Computed values

Crystal	Space group	Method	Result
Mn3P	I-4	r2SCAN	interband ε2 (3 eV) 13; interband ε2 (5 eV) 7.8
HfNbSn	P4/nmm, no. 129	r2SCAN	interband ε2 (3 eV) 17; interband ε2 (5 eV) 8.5
LaPdAuGe2	P4/nmm	r2SCAN	interband ε2 (0.5 eV) 40; interband ε2 (0.75 eV) 32; interband ε2 (1 eV) 25; interband ε2 (1.25 eV) 16; interband ε2 (1.5 eV) 15; interband ε2 (2 eV) 15
RuRhP	F-43m	r2SCAN	interband ε2 (3 eV) 7.7; interband ε2 (5 eV) 7.8
Ca3Zn4Si2	C2/m	r2SCAN	interband ε2 (3 eV) 7.8; interband ε2 (5 eV) 6.2
VCr2Ir5	Immm, no. 71	r2SCAN	interband ε2 (3 eV) 27; interband ε2 (5 eV) 8.5
β-DyAl3	R-3m	r2SCAN	interband ε2 (3 eV) 22; interband ε2 (5 eV) 7.8
YScMg	I4mm, no. 107	r2SCAN	interband ε2 (3 eV) 6.9; interband ε2 (5 eV) 4.5
Zn2In3Ga4	P-1, no. 2	r2SCAN	interband ε2 (3 eV) 9.6; interband ε2 (5 eV) 1.9
SrNi2Ir	R-3m	r2SCAN	interband ε2 (0.5 eV) 30; interband ε2 (0.75 eV) 24; interband ε2 (1 eV) 23; interband ε2 (1.25 eV) 31; interband ε2 (1.5 eV) 33; interband ε2 (2 eV) 19
Mg3Ag4Al4	Immm, no. 71	r2SCAN	interband ε2 (0.5 eV) 66; interband ε2 (0.75 eV) 50; interband ε2 (1 eV) 62; interband ε2 (1.25 eV) 54; interband ε2 (1.5 eV) 34; interband ε2 (2 eV) 18
K8BaSe6	I-42m, no. 121	r²SCAN+rVV10	interband ε2 (0.5 eV) 0.63; interband ε2 (0.75 eV) 0.30; interband ε2 (1 eV) 0.13; interband ε2 (1.25 eV) 0.07; interband ε2 (1.5 eV) 0.03; interband ε2 (2 eV) 0.02
Hf3NiAu2Al3	P-62m	r2SCAN	interband ε2 (0.5 eV) 37; interband ε2 (0.75 eV) 41; interband ε2 (1 eV) 46; interband ε2 (1.25 eV) 37; interband ε2 (1.5 eV) 26; interband ε2 (2 eV) 21
Y4Cu3Au	Pmm2, no. 25	r2SCAN	interband ε2 (3 eV) 6.0; interband ε2 (5 eV) 4.7
Mg2CuZn2	Pmmn, no. 59	r2SCAN	interband ε2 (3 eV) 9.6; interband ε2 (5 eV) 2.5
Ba6PSe2Cl3	C2/m, no. 12	r²SCAN+rVV10	interband ε2 (0.5 eV) 0.31; interband ε2 (0.75 eV) 0.24; interband ε2 (1 eV) 0.23; interband ε2 (1.25 eV) 0.20; interband ε2 (1.5 eV) 0.17; interband ε2 (2 eV) 0.16
Sr2SnBiN	P4/mmm, no. 123	r²SCAN+rVV10	interband ε2 (3 eV) 6.9; interband ε2 (5 eV) 6.1
La3O4Te	P4/mmm, no. 123	r2SCAN	interband ε2 (3 eV) 0.01; interband ε2 (5 eV) 3.3
PdGa2	Cmce, no. 64	r2SCAN	interband ε2 (0.5 eV) 89; interband ε2 (0.75 eV) 55; interband ε2 (1 eV) 34; interband ε2 (1.25 eV) 26; interband ε2 (1.5 eV) 19; interband ε2 (2 eV) 12
Ir3Ga	Imm2	r2SCAN	interband ε2 (3 eV) 23; interband ε2 (5 eV) 8.7
LaNiPdAs2	P4/nmm	r2SCAN	interband ε2 (3 eV) 13; interband ε2 (5 eV) 7.5
Ru2CrGa	Fm-3m	r2SCAN	interband ε2 (0.5 eV) 35; interband ε2 (0.75 eV) 18; interband ε2 (1 eV) 15; interband ε2 (1.25 eV) 26; interband ε2 (1.5 eV) 36; interband ε2 (2 eV) 36
La2SnBi	Cmcm, no. 63	r²SCAN+rVV10	interband ε2 (3 eV) 14; interband ε2 (5 eV) 9.8
SrCaY2Se4	P2/m, no. 10	r²SCAN+rVV10	interband ε2 (3 eV) 0.78; interband ε2 (5 eV) 5.3
ScZr5	P-62m	r2SCAN	interband ε2 (0.5 eV) 53; interband ε2 (0.75 eV) 64; interband ε2 (1 eV) 46; interband ε2 (1.25 eV) 34; interband ε2 (1.5 eV) 34; interband ε2 (2 eV) 27
Y4PtPSe2	P2/m, no. 10	r2SCAN	interband ε2 (0.5 eV) 46; interband ε2 (0.75 eV) 26; interband ε2 (1 eV) 9.9; interband ε2 (1.25 eV) 5.8; interband ε2 (1.5 eV) 5.1; interband ε2 (2 eV) 3.0
SrRhPdSnSb	P4/nmm	r2SCAN	interband ε2 (0.5 eV) 44; interband ε2 (0.75 eV) 30; interband ε2 (1 eV) 21; interband ε2 (1.25 eV) 16; interband ε2 (1.5 eV) 14; interband ε2 (2 eV) 8.5
Pt8Cu3B2	C2/m, no. 12	r2SCAN	interband ε2 (3 eV) 15; interband ε2 (5 eV) 7.0
La2MgAg3	P-3m1, no. 164	r2SCAN	interband ε2 (3 eV) 7.4; interband ε2 (5 eV) 7.1
CaRh2Al9	I41/amd	r2SCAN	interband ε2 (0.5 eV) 88; interband ε2 (0.75 eV) 57; interband ε2 (1 eV) 35; interband ε2 (1.25 eV) 31; interband ε2 (1.5 eV) 36; interband ε2 (2 eV) 27
Ba2AgAu6Bi	C2/m	r2SCAN	interband ε2 (3 eV) 7.4; interband ε2 (5 eV) 4.7
β1-NiZn	P4/mmm	r2SCAN	interband ε2 (3 eV) 6.4; interband ε2 (5 eV) 6.4